Computed values

Compound & Case & Functional & Remark & Result \\
\hline
Ge(111), with one Br on each top Ge atom & etch step (*Ge)2GeBr2 → the surface without it + GeBr2(g) (GeBr2 leaving; once the site has reacted with 1 HBr), 1.25 nm² cell & rev-vdW-DF2//r2SCAN+rVV10 & r2SCAN+rVV10 missed its lab check on desorption; includes the relief of any strain from the step before; includes the strain of a crowded layer & ΔEr (final state: separated products) -0.20 eV; desorption energy of the gas-phase product 0.49 eV \\
the reaction CH3N* → CH3* + N* on Al/Cu-terminated η2-CuAl(001) (axes b < c < a) & - & optB88-vdW//rev-vdW-DF2 & not checked against measurements & reaction energy for separately adsorbed reactants and products -0.23 eV \\
amorphous GeO2 & reaction Ge-O + NH3 → Ge-NH2 + H-O of one molecule with one Ge-O bond, at one 1.76 Å bond picked for a low product, with the attacked Ge bonded to 4 O, and the leaving O to 2 Ge at an angle of 142° to the bond & rev-vdW-DF2 on r2SCAN+rVV10 geometries & the same calculation in r2SCAN+rVV10 missed its lab check on reaction energies; a learned potential made the glass & reaction energy relative to the gas-phase molecule and the pristine glass (negative = exothermic) -0.78 eV \\
the reaction Mo(CO)3* → Mo(CO)2* + CO* on Mo/Si-terminated tetragonal MoSi2(110) & - & optB88-vdW//rev-vdW-DF2 & this method puts whole depositions too far uphill & reaction energy for separately adsorbed reactants and products -0.56 eV \\
otherwise unpassivated AlSb(110) surface & reaction H* + H* → H2(g) (recombinative desorption) at two bonded surface atoms (Al-H and Sb-H), in-plane supercell area 1.61 nm² & RPBE//r2SCAN+rVV10 & not checked against measurements & reaction energy including product desorption -0.18 eV; surface reaction energy excluding product desorption -0.11 eV; product desorption energy -0.07 eV \\
CCHCHCHCO(a) → CCHCHCHC(a) + O(a) on the Pt(111) facet & - & r2SCAN+rVV10//rev-vdW-DF2 & not checked against measurements & reaction energy for separately adsorbed reactants and products 0.52 eV \\
reaction Al(CH3)2Cl2* + RuCl(CO)3* → Ru(CH3)Cl(CO)3* + Al(CH3)Cl2* on the Al/Ru-terminated RuAl(110) surface & - & rev-vdW-DF2 & this method puts whole depositions too far uphill; a bond is so stretched that an adsorbate may be little more than its pieces & reaction energy for separately adsorbed reactants and products -0.40 eV \\
(CH3)2NNH2(a) → CH3N(CH2)NH2(a) + H(a) on the Co(0001) facet & - & rev-vdW-DF2 & not checked against measurements & reaction energy for separately adsorbed reactants and products -0.16 eV \\
NiCl2* + BH2* → NiCl* + BH2Cl* on Ni(111) & - & r2SCAN+rVV10//rev-vdW-DF2 & this method puts whole depositions too far uphill & reaction energy for separately adsorbed reactants and products 0.42 eV \\
Ir(CH2CHCH2)(CO)3* → Ir(CH2CHCH2)(CO)2* + CO* on Ir(100) & - & RPBE//rev-vdW-DF2 & this method puts whole depositions too far uphill & reaction energy for separately adsorbed reactants and products -0.59 eV \\
Si(110) surface with all other surface sites capped by H & reaction BH3(g) → BH2* + H* (dissociative adsorption) at two top atoms that face each other across a trough (bare Si and bare Si), in-plane supercell area 1.25 nm² & rev-vdW-DF2//r2SCAN+rVV10 & not checked against measurements & E_rxn (product vs. separated reactants) -2.23 eV \\
the reaction Al(acac)(CH3)* → Al(CH3)* + acac* on Al-terminated Ni2Al3(10-11) & acac: acetylacetonate & rev-vdW-DF2 & this method puts whole depositions too far uphill & reaction energy for separately adsorbed reactants and products 0.26 eV \\
(0001) surface of β-Si3N4 terminated by OH (6.0 nm⁻²) and NH (6.0 nm⁻²) & etch step (*N)2(*NH)Si(OH) + HF(g) + NH3(g) → (*N)2SiF(OH)···*NH2 + NH3(g) (HF adding across the Si-N back bond (to *NH), with NH3 as the proton's relay), A_cell = 1.50 nm² & HSE06-D3(BJ)//r2SCAN+rVV10 with a CCSD(T) cluster correction & not checked against measurements; the surface is metastable, as it has a lower form & reaction energy from separated reactants to separated products 0.53 eV; energy change on forming the adsorbed products from the separated reactants -0.15 eV; desorption energy of the gas-phase product 0.68 eV \\
the reaction AlCpCl2* → AlCl2* + (Cp)* on Al-terminated D023-ZrAl3(110) & - & r2SCAN+rVV10//rev-vdW-DF2 & this method puts whole depositions too far uphill & reaction energy for separately adsorbed reactants and products 0.19 eV \\
the reaction CH3CHCH2* → CH3CCH2* + H* on Al-terminated NiAl(100) & - & RPBE//rev-vdW-DF2 & not checked against measurements & reaction energy for separately adsorbed reactants and products 0.25 eV \\
amorphous-phase In2O3 & reaction In-O + H2 → In-H + H-O of one molecule with one In-O bond, lowest identified by screening such bonds & r2SCAN+rVV10 & this method missed its lab check on reaction energies; a learned potential made the glass; the search is unsure in glasses with a metal; reducing the cations instead may be far more favourable; the attacked bond doesn't fully break & reaction energy relative to the gas-phase molecule and the pristine glass (negative = exothermic) -0.44 eV \\
reaction of adsorbed SiH4 with adsorbed Br to form adsorbed SiH3 and HBr on the Si-terminated (210) surface of HfSi (lattice constants b < c < a) & - & r2SCAN+rVV10//rev-vdW-DF2 & not checked against measurements & reaction energy for separately adsorbed reactants and products 1.48 eV \\
HBr* decomposition into Br* + H* on aluminum/scandium-terminated Al3Sc(111) with 8.6 Br per nm² already adsorbed & slab cell with a surface area of 1.16 nm² & optB88-vdW//rev-vdW-DF2 & not checked against measurements & reaction energy for separately adsorbed reactants and products -0.50 eV \\
reaction Mo(CH2CHCH2)Cp(CO)2* → Mo(cyclo[CCHCHCHCH])(CH2CHCH2)(CO)2* + H* on Mo(111) & - & r2SCAN+rVV10//rev-vdW-DF2 & this method puts whole depositions too far uphill & reaction energy for separately adsorbed reactants and products -0.14 eV \\
the reaction SiCl4* → SiCl3* + Cl* on Si-terminated tetragonal WSi2(112) precovered with 2.4 O per nm² & 1.24 nm² cell & rev-vdW-DF2 & not checked against measurements; the layer rearranges into a lower form than its reference; the surface itself rearranges; the layer has a lower arrangement that the search missed & reaction energy for separately adsorbed reactants and products -1.61 eV \\
α-cristobalite SiO2 cut along the (101) plane and hydroxylated to 4.9 Q³ Si–OH groups per nm² & etch step (*NH)Si(CH3)3 + HF(g) + H2O(g) → *NH2 + H2O(g) + SiF(CH3)3(g) (HF breaking the last Si-N back bond, with H2O as the proton's relay), A_cell = 1.63 nm² & RPBE//r2SCAN+rVV10 & not checked against measurements & reaction energy from separated reactants to separated products -0.97 eV; overall reaction energy at the best site identified (reactants and products both separated) -1.06 eV; energy change on forming the adsorbed products from the separated reactants -1.14 eV \\
elementary step H2* → 2H* on Rh(111) in the presence of 4.0 CHC* per nm² & slab cell with a surface area of 1.01 nm² & r2SCAN+rVV10//rev-vdW-DF2 & not checked against measurements; the surface itself rearranges; an adsorbed state may be short-lived; the slab's lower magnetic state isn't used & reaction energy for separately adsorbed reactants and products -0.81 eV \\
otherwise clean Si(001)-2×1, with its top layer of Ge & reaction Ge2H5* → GeH2* + GeH3* (decomposition of an adsorbed fragment; the group's GeH3 moves to a surface Ge atom that is three or more bonds from its site, and its Ge atom bonds to a surface Ge atom that is bonded to its site) at the two atoms of one dimer (Ge-Ge2H5 and Ge-H), 2.36 nm² cell & rev-vdW-DF2//r2SCAN+rVV10 & not checked against measurements; the reference surface relaxed to a lower form & ΔE_rxn, product at the best site found -0.30 eV \\
dissociation of adsorbed CH3CHNHCH3 into adsorbed CH3CNHCH3 and H on the Co/Si-terminated CoSi2(110) surface & - & rev-vdW-DF2 & not checked against measurements & reaction energy for separately adsorbed reactants and products 0.57 eV \\